Calculated properties

r2SCAN+D3(BJ) predicts that AsOF [Cc] (at 2 GPa) (remark: doubtful: two programs disagree under rVV10) has a harmonic average of the effective mass of holes over crystal directions of 1.921 m_e.